| formula | case | theory | remark | O 1s BE shift (initial state only) vs. mean O BE of the defect-free film [eV] | initial-state O 1s core-level binding energy shift relative to the same atom in the defect-free structure [eV] |
|---|---|---|---|---|---|
| InGaZnO4 (amorphous, low density, 5.24 g/cm³) | O atom (bonded to 2 Ga and 1 Zn; 3.63 Å from the defect) at an O vacancy (charge +2; the missing O was bonded to 1 In and 2 Zn; nearest metals Zn at 2.2 Å, In at 2.4 Å, Zn at 3.0 Å, Ga at 3.1 Å and Ga at 3.2 Å) | r²SCAN | not checked against measurements; a learned potential made the glass; without the cell's charged background, about 0.2 eV higher per unit of positive charge; with the core hole its sign may differ | 1.10 | 0.66 |